| formula | symmetry | system | method | remark | result |
|---|---|---|---|---|---|
| CSi₇ | Pmm2, #25 | in the unit cell of Ge₇C | GFN1-xTB (tight binding) | - | softest optical mode frequency at q = 0 (negative if unstable) -158.5 cm^-1 |
| AgAuLaPd | R3m, #160 | - | PBEsol | - | softest optical mode frequency at q = 0 (negative if unstable) 55.32 cm^-1; phonon-limited basal-plane resistivity at room temperature 20.23 micro-ohm cm; c-axis electron-phonon resistivity at room temperature 55.57 micro-ohm cm; total EPC strength λ 0.385; electron mean free path λ (300 K) 6.784 nm |
| CsKNaSb | P3̄m1, #164 | - | HSE06 | - | softest optical mode frequency at q = 0 (negative if unstable) 34.37 cm^-1 |
| GeSn4SeTe4 | I4mm | - | r2SCAN | doubtful: the cells may differ in a second way, such as a distortion that only some of them made, so their differences needn't come from the stated change | softest optical mode frequency at q = 0 (negative if unstable) -91.33 cm^-1 |
| ordered FrZn₀.₅Cd₀.₅I₃ | P3̄m1, #164 | in the unit cell of Fr₂MgZnI₆ | PBEsol | - | softest optical mode frequency at q = 0 (negative if unstable) 23.50 cm^-1; average electronic part of the relative permittivity 4.511; long-wavelength index of refraction (isotropic average) 2.124; Δn (ne − no) 0.042 |
| AgAuLi₂S₄Sn | I222, #23 | - | PBEsol | - | softest optical mode frequency at q = 0 (negative if unstable) -44.92 cm^-1 |
| ordered Mg₀.₅Zn₀.₅Te | I4̄2d, #122 | - | r2SCAN | - | softest optical mode frequency at q = 0 (negative if unstable) 57.35 cm^-1; mean phonon thermal conductivity κph at a temperature of 300 K 12.36 W/m-K; phonon thermal conductivity κph in the plane normal to c at room temperature 12.10 W/m-K; c-axis lattice thermal conductivity at room temperature 12.87 W/m-K; average lattice thermal conductivity of the isotopically pure crystal at room temperature 12.75 W/m-K |
| Ga₅In₂N₇ | I4̄m2, #119 | - | PBEsol | - | softest optical mode frequency at q = 0 (negative if unstable) 73.65 cm^-1 |